Simulation summary

## monoclinic ZrO2 (space group P21/c), Pd on Zr's site, charge +2, spin 1, about C1 symmetry, nucleus: O with 3 Zr at 2.03 to 2.22 Å, 2.72 Å from the atom with the most spin
DD-PBE0 on HSE06 geometries results
remark: a lower, rearranged state exists
a_iso(¹⁷O): -5.21 MHz
¹⁷O dipolar hyperfine coupling T (A∥ = a_iso + 2T): -5.26 MHz
¹⁷O quadrupole coupling constant: -1.47 MHz
net spin within the atom's Voronoi cell: 0.065 electrons

## hexagonal La2O3, silicon atom occupying a lanthanum lattice site neighboring a hydrogen interstitial defect (Si_La–H_i), charge +1, spin 1/2, about C1 symmetry, nucleus: O with 4 La at 2.32 to 2.43 Å, 4.6 Å from the atom with the most spin
DD-PBE0 on HSE06 geometries results
remark: this charge is never the stable one; probably depends on the cell's size
a_iso(¹⁷O): -2.40 MHz
¹⁷O dipolar hyperfine coupling T (A∥ = a_iso + 2T): -4.24 MHz
¹⁷O quadrupole coupling constant: 0.98 MHz
net spin within the atom's Voronoi cell: 0.080 electrons

## o-HfO2 (space group Pca21), fluorine atom occupying an oxygen lattice site neighboring a nitrogen atom occupying an oxygen lattice site (F_O–N_O), charge +1, spin 1/2, on the O site with 3 Hf at a mean 2.10 Å and the O site with 3 Hf at a mean 2.10 Å, about C1 symmetry, nucleus: O with 3 Hf at 2.03 to 2.15 Å, 2.81 Å from the atom with the most spin
HSE06 hybrid DFT results
remark: the electron may be partly the host's own
a_iso(¹⁷O): -9.32 MHz
¹⁷O dipolar hyperfine coupling T (A∥ = a_iso + 2T): -3.93 MHz
¹⁷O quadrupole coupling constant: 1.92 MHz
electric field gradient asymmetry parameter: 0.79
net spin within the atom's Voronoi cell: 0.022 electrons
s-orbital spin population in the atom's PAW sphere: 0.001 electrons

## sapphire (Al2O3), germanium atom occupying an aluminum lattice site neighboring a hafnium atom occupying an aluminum lattice site (Ge_Al–Hf_Al), charge +1, spin 1/2, about C3 symmetry, nucleus: O with 1 Ge at 1.83 Å and 3 Al at 1.88 to 2.05 Å, 1.83 Å from the atom with the most spin, mean of 3 alike
DD-PBE0 on HSE06 geometries results
remark: this charge is never the stable one
a_iso(¹⁷O): -65.7 MHz
¹⁷O dipolar hyperfine coupling T (A∥ = a_iso + 2T): -11.0 MHz
¹⁷O quadrupole coupling constant: -3.87 MHz
net spin within the atom's Voronoi cell: 0.062 electrons

## beta-Ga2O3 (space group C2/m), palladium atom occupying a gallium lattice site (Pd_Ga), charge -1, spin 1, on the Ga site with 6 O at a mean 2.00 Å, about Cs symmetry, nucleus: O with 2 Ga at 1.80 to 1.89 Å and 1 Pd at 2.16 Å, 2.16 Å from the atom with the most spin, mean of 2 alike
r2SCAN on HSE06 geometries results
remark: in a test radical the isotropic part was over 25% off the all-electron value
a_iso(¹⁷O): -38.4 MHz
¹⁷O dipolar hyperfine coupling T (A∥ = a_iso + 2T): -9.41 MHz

## α-quartz SiO2 (space group P3221), As on Si's site next to Ga on Si's site, charge +1, spin 1/2, about C1 symmetry, nucleus: O with 1 Si at 1.70 Å and 1 Ga at 1.94 Å, with the most spin
PBEsol on HSE06 geometries results
remark: HSE06, which gave the structure, may spread the hole too far
a_iso(¹⁷O): -18.5 MHz
¹⁷O dipolar hyperfine coupling T (A∥ = a_iso + 2T): -78.3 MHz
¹⁷O quadrupole coupling constant: -6.26 MHz
net spin within the atom's Voronoi cell: 0.530 electrons

## cubic Y2O3 (space group Ia-3), F on O's site next to interstitial H, charge -1, spin 1/2, about C1 symmetry, nucleus: O with 4 Y at 2.22 to 2.28 Å, 4.02 Å from the atom with the most spin
HSE06 hybrid DFT results
a_iso(¹⁷O): -15.3 MHz
¹⁷O dipolar hyperfine coupling T (A∥ = a_iso + 2T): -3.49 MHz
¹⁷O quadrupole coupling constant: -0.83 MHz
electric field gradient asymmetry parameter: 0.86
net spin within the atom's Voronoi cell: 0.065 electrons
s-orbital spin population in the atom's PAW sphere: 0.002 electrons

## hafnon (HfSiO4), phosphorus atom occupying a silicon lattice site neighboring an yttrium atom occupying a hafnium lattice site (P_Si–Y_Hf), charge +1, spin 1/2, about Cs symmetry, nucleus: O with 1 Si at 1.63 Å and 2 Hf at 2.13 to 2.26 Å, 2.7 Å from the atom with the most spin, mean of 2 alike
DD-PBE0 on HSE06 geometries results
a_iso(¹⁷O): -5.15 MHz
¹⁷O dipolar hyperfine coupling T (A∥ = a_iso + 2T): -6.84 MHz
¹⁷O quadrupole coupling constant: -2.55 MHz
net spin within the atom's Voronoi cell: 0.037 electrons

## alpha-quartz GeO2 (space group P3121), N on O's site next to Y on Ge's site, charge 0, spin 1, about C1 symmetry, nucleus: O with 2 Ge at 1.73 to 1.74 Å, 2.78 Å from the atom with the most spin
DD-PBE0 on HSE06 geometries results
a_iso(¹⁷O): -5.08 MHz
¹⁷O dipolar hyperfine coupling T (A∥ = a_iso + 2T): -1.28 MHz
¹⁷O quadrupole coupling constant: -7.76 MHz
net spin within the atom's Voronoi cell: 0.015 electrons

## ZrHfO4 (space group Pc), aluminum atom occupying a hafnium lattice site neighboring a nitrogen atom occupying an oxygen lattice site (Al_Hf–N_O), polar orthorhombic phase, Hf and Zr in alternate (001) planes, charge +3, spin 1/2, on the O site with 2 Hf and 1 Zr at a mean 2.11 Å, about C1 symmetry, nucleus: O with 1 N at 1.34 Å and 2 Zr at 2.22 to 2.32 Å, 1.34 Å from the atom with the most spin
HSE06 hybrid DFT results
a_iso(¹⁷O): -12.5 MHz
¹⁷O dipolar hyperfine coupling T (A∥ = a_iso + 2T): -22.6 MHz
¹⁷O quadrupole coupling constant: -13.0 MHz
electric field gradient asymmetry parameter: 0.53
net spin within the atom's Voronoi cell: 0.121 electrons
s-orbital spin population in the atom's PAW sphere: 0.002 electrons